HISS gives P_In near the HfO2/In-terminated InP(001) interface (3.6 Å into the InP from interface 1, the upper cation-terminated (001) face of InP against HfO2, at a site bonded to 4 P) (remark: one site in one model; includes a wider rearrangement of the stack; its depth differs with its charge; the same calculation in HSE06 missed its lab check) a (+2/0) charge transition level above the VBM of InP of 1.21 eV.